| compound | space group | functional | lattice parameter a [Å] | b-axis length [Å] | lattice parameter c [Å] |
|---|---|---|---|---|---|
| monoclinic Si₃CGe₂ | Cm | DFT (r2SCAN) | 13.63 | 3.602 | 8.609 |